{"compound": "CaAl2Si2O8", "space_group": "P-3, trigonal", "method": "r2SCAN+rVV10", "electron effective mass m* [m_0]": 0.47}
{"compound": "BaLaCuS3", "space_group": "Cmcm, orthorhombic", "method": "r2SCAN", "electron effective mass m* [m_0]": 0.66}
{"compound": "KHClI", "space_group": "Pm, monoclinic", "method": "SCAN+rVV10", "electron effective mass m* [m_0]": 0.42}
{"compound": "HfPbGe2O8", "space_group": "Pmmm, orthorhombic", "method": "PBEsol", "electron effective mass m* [m_0]": 0.19}
{"compound": "Cd3Zn2S4Se", "space_group": "R3m", "method": "WC", "electron effective mass m* [m_0]": 0.10}
{"compound": "LiAuO2", "space_group": "Cmcm, orthorhombic", "method": "revTPSS", "electron effective mass m* [m_0]": 0.82}
{"compound": "Ba3OS2", "space_group": "P-3m1, trigonal", "method": "PBEsol", "electron effective mass m* [m_0]": 0.45}
{"compound": "RbK2H3", "space_group": "Immm, orthorhombic", "method": "r2SCAN+D4", "remark": "doubtful", "electron effective mass m* [m_0]": 0.54}
{"compound": "Cs3SO4F", "space_group": "P-43m, cubic", "method": "HLE16", "electron effective mass m* [m_0]": 0.56}
{"compound": "Rb2BiIO6", "space_group": "Fm-3m, cubic", "method": "TASK", "electron effective mass m* [m_0]": 0.31}
{"compound": "MgCdSSe", "space_group": "P3m1, trigonal", "system": "at 6 gigapascals", "method": "TASK", "electron effective mass m* [m_0]": 0.25}
{"compound": "KLi5H4At2", "space_group": "C222, orthorhombic", "method": "r2SCAN", "electron effective mass m* [m_0]": 0.71}
{"compound": "In2Ga3P4Sb", "space_group": "Cm, monoclinic", "method": "N12", "electron effective mass m* [m_0]": 0.08}
{"compound": "NaMgCuF6", "space_group": "P312, trigonal", "method": "r2SCAN+SOC", "remark": "doubtful", "electron effective mass m* [m_0]": 5.88}
{"compound": "Rb4OBrI", "space_group": "I4mm, tetragonal", "method": "r2SCAN", "electron effective mass m* [m_0]": 0.38}
{"compound": "KNa2Ag3SbP", "space_group": "R3m", "method": "BEEF-vdW", "electron effective mass m* [m_0]": 0.28}
{"compound": "Ra2YPO6", "space_group": "Fm-3m", "method": "r2SCAN", "remark": "doubtful", "electron effective mass m* [m_0]": 1.42}
{"compound": "InGaBP3", "space_group": "Cm, monoclinic", "method": "HSE06", "electron effective mass m* [m_0]": 0.35}
{"compound": "AlNbO4", "space_group": "F-43m, cubic", "method": "SCAN+rVV10", "remark": "doubtful", "electron effective mass m* [m_0]": 2.25}
{"compound": "CsNaZnO2", "space_group": "C2/c, monoclinic", "method": "r2SCAN+D3(BJ)", "electron effective mass m* [m_0]": 0.34}
{"compound": "Sr6As3I2Cl", "space_group": "C2/m, monoclinic", "method": "PBEsol", "remark": "doubtful", "electron effective mass m* [m_0]": 0.41}
{"compound": "Sr2CaO3", "space_group": "P-3m1, trigonal", "method": "PBEsol+D3", "electron effective mass m* [m_0]": 0.53}
{"compound": "MgCdZnSe3", "space_group": "Imm2, orthorhombic", "method": "optPBE-vdW", "electron effective mass m* [m_0]": 0.11}
{"compound": "PbZnCd2Se2Te2", "space_group": "Cm", "method": "HISS", "electron effective mass m* [m_0]": 0.23}